Calculated properties

PET-OMat-S (machine-learned potential) predicts that Co₅Pd₄Ni (P3m1) (-2% strain applied along the [1-100] axis) has an energy relative to the unstrained cell of 3.437 meV/atom and a uniaxial stress, positive in tension of -4.283 GPa.
SevenNet-0 (machine-learned potential) gives L10 TiIr (-1.6% strain applied along the [110] axis) an energy relative to the unstrained cell of 1.549 meV/atom and a uniaxial stress, positive in tension of -2.090 GPa.
SevenNet-0 (machine-learned potential) gives Lu₂SSe₂ (Immm) (-1% strain applied along the [001] axis) an energy relative to the unstrained cell of 0.471 meV/atom and a uniaxial stress, positive in tension of -0.562 GPa.
DFT-PBEsol gives SnBi₂ZrO₆ (R3) (shear strain of +3% between the [0001] and [1-100] directions) an energy relative to the unstrained cell of 0.983 meV/atom and a shear stress of 0.695 GPa.